Calculated properties

PBE-D3(BJ) predicts that SiO2-STF at T = 345 K and P = 6 bar has an energy above the quartz form of 10.8 kJ/mol per T.